Calculated properties

AgSrAs [P-6m2]; GGA-PBEsol; average DOS within approximately ±0.4 eV of the Fermi level: 0.205 states/eV per atom; maximum zone-centre phonon frequency ω_max of the modelled cell: 214.0 cm^-1
FeCrTa2 [Fm-3m], +2% biaxial strain in the (001) plane; PET-OMat-S (machine-learned potential); strain energy: 14.85 meV atom⁻¹; average in-plane normal stress (+ tensile, − compressive): 7.974 GPa
RbRhTe2 [P-3m1]; r²SCAN; heat of formation: -0.73 eV/atom
CdTlSbCl6 [P312]; DD-PBE0; calculated band gap: 4.72 eV